First-principles data

Compound & Case & Functional & Remark & eQV_zz/h at the ⁷⁵As nucleus [MHz] & EFG asymmetry parameter η & Local spin population from Voronoi analysis [electrons] & Integrated s spin density inside the atomic PAW sphere [electrons] & Spin-up minus spin-down p occupation in the atom's PAW sphere [electrons] & d-orbital spin population in the atom's PAW sphere [electrons] \\
\hline
cubic GaAs & vacancy-H pair (Vac(As)–H(i)), charge +1, spin 1/2, about Cs symmetry, nucleus: As with 4 Ga at 2.44 to 2.48 Å, 2.48 Å from the atom with the most spin, mean of 2 alike & HSE & this charge is never the stable one & 21.4 & 0.60 & 0.040 & 0.003 & 0.015 & 0.002 \\